According to harmonic transition-state theory on RPBE//rev-vdW-DF2, the surface reaction CH3CH2CH3_ads → CH3CH2CH2_ads + H_ads on single-crystal Cu(111) has a log10 of the backward rate constant in s⁻¹ (300 °C, per site at unit coverages) of 7.8 and a log10 of the reaction probability per collision from the gas (300 °C) of -19.9.

According to r2SCAN+rVV10//rev-vdW-DF2, the reaction CH3NCH* → CH3N* + CH* on Si-terminated CoSi2(111) (remark: not checked against measurements) has a reaction energy (each species adsorbed separately) of 1.06 eV.